Simulation summary

harmonic transition-state theory on optB88-vdW//rev-vdW-DF2 gives the surface reaction HCHO* → HCO* + H* over Ru(0001) in the presence of 2.5 adsorbed acac groups per nm² (1.59 nm² cell, acac: acetylacetonate) (remark: the same calculation in rev-vdW-DF2 missed its lab check on clean surfaces' barriers; any barrier to entering the layer is left out) a log10(sr) at 300 °C, with sr the reactive sticking coefficient without blocking by the layer of 0.0.